| Formula | Space group | Method | Result |
|---|---|---|---|
| CrPrTeO6 | P-31c | Boltzmann equation in r2SCAN+U | proportion of κ<sub>lat</sub> due to intermode phonon tunnelling at room temperature (Boltzmann transport, r²SCAN+U) 4.24 %; average phonon linewidth-to-frequency ratio at room temperature from the Boltzmann transport equation with r2SCAN+U 0.98 % |
| MgCd4Te5 | I-4m2 | r2SCAN, on the structure from HSEsol | electronic contribution to the dielectric constant (r2SCAN) 6.82 |